DFT results

According to PET-OMAD-S (machine-learned potential), Hf4ZrN5 in I4/m has a lowest zone-center optical phonon frequency (negative if imaginary) of 123.0 cm-1.
At the PBE level, NaBiS2 in P4/mmm shows a lowest zone-center optical phonon frequency (negative if imaginary) of -179.7 cm-1.
At the PBE level, InGaN2 in P3m1 shows a lowest zone-center optical phonon frequency (negative if imaginary) of 105.5 cm-1.
At the PBE level, Li2NbSbO6 in R-3 (at the lattice parameters of Li2NbBiO6) shows a lowest zone-center optical phonon frequency (negative if imaginary) of 127.7 cm-1.